First-principles data

monoclinic indium aluminum phosphide (In₂AlP₃) in Pm, monoclinic, Ge atom occupying an Al lattice site (Ge_Al) (site 2 of 2), 1/4 substitution by r2SCAN+D3(BJ)-ATM → substitutional energy 2.1 eV